{"compound": "initially clean (010) facet of α-phase MoO3 with HCl adsorbed to a surface density of 3.1 × 10¹⁴ molecules/cm²", "system": "1.29 nm² surface cell", "method": "r2SCAN+rVV10", "remark": "a rebuilt layer, which a real surface needn't reach; from a provisional projection; the slab may be too thin", "bond-averaged Cl-Mo ICOHP for added Cl atoms with Mo coordination number 1 [eV]": -4.04, "avg. Cl-Mo bond order from ICOBI, added Cl on 1 Mo": 0.76}